## Sr2In6Ga (space group P-3m1)
MACE-MPA-0 (machine-learned potential) results
remark: without LO-TO splitting
highest phonon wavenumber at q = 0 (without LO–TO splitting): 132 cm⁻¹

## Zr4Ir7Ge6 (space group Im-3m)
PET-OMat-S (machine-learned potential) results
remark: without LO-TO splitting
highest phonon wavenumber at q = 0 (without LO–TO splitting): 257 cm⁻¹